First-principles data

[r²SCAN+rVV10] α-cristobalite SiO2(101) surface with 4.9 single silanol groups per nm², band of the rock of CH3 bonded to Si (mixed with the antisymmetric Si-C stretch of CH3 bonded to Si; the 2nd highest in wavenumber of 3 such; 2 modes per cell) at the reacting site before the step O-SiMe3* + SiH2Cl2 → O-SiH2Cl* + SiMe3Cl (earlier: SiMe3(NMe2) binds at O-H and loses NMe2 as HNMe2), in-plane cell area of 1.6 nm² (remark: such values missed their lab check in r2SCAN+rVV10): intensity-weighted band centre (harmonic) = 762 cm⁻¹, ν̃_harm with H replaced by ²H = 621 cm⁻¹